Simulation summary

We ran DFT (PBEsol) on CdHgZn2S4 (space group P1) (P1 order with 54% unlike pairs) and found that its energy relative to the Cm ordering with 46% unlike pairs is -21.08 meV atom⁻¹.
We ran r2SCAN+D3(BJ) on InGaAl2Sb4 (space group P1) (54% unlike-species pairs, P1 ordering) (remark: doubtful: it includes the strain energy of another functional's geometry) and found that its energy relative to the Cm ordering with 46% unlike pairs is 5.418 meV atom⁻¹.
We ran DFT-LDA on Ga4PAsSb2 (space group P1) (P1 order with 58% unlike pairs) and found that its energy relative to the Cm ordering with 46% unlike pairs is -15.08 meV atom⁻¹.
We ran DFT (PBE) on In2GaAlP4 (space group P1) (50% unlike-species pairs, P1 ordering) (remark: doubtful: it includes the strain energy of another functional's geometry) and found that its energy relative to the Cm ordering with 46% unlike pairs is -7.085 meV atom⁻¹.